Computed values

* Hf2ZrGeO8 (space group Amm2): TPSS (remark: doubtful: it includes the strain energy of another functional's geometry) energy of formation -2.97 eV per atom
* OsPSb (space group Pmn21): BLYP (remark: doubtful: it includes the strain energy of another functional's geometry) energy of formation -0.10 eV per atom